Simulation summary

According to PBEsol, rhombohedral Sn3SbO4F3 in R3 has a volume of 17.8 Å³ per atom.